Simulation summary

[DD-PBE0 on HSE06 geometries] monoclinic hafnium oxide, hafnium self-interstitial (Hfᵢ), +1 charge state, S = 1/2, symmetry close to C1: total spin population on the Hf atoms = 0.71 electrons, total spin population on the O atoms = 0.29 electrons